First-principles data

Calculations on Au substituting for Ag in Ti4AgC3 [P63/mmc] (16.7% Au) with r²SCAN yield a density of states within about 0.4 eV of the Fermi level of 0.425 states/eV per atom.
With PBEsol+DMFT, we obtain for the Pd₂PtFe₃ (110) surface [No. 47] (6.5 Å film) a largest lasting moment of a d shell in the paramagnet of 2.876 μB and a largest instantaneous moment of a d shell of 2.980 μB.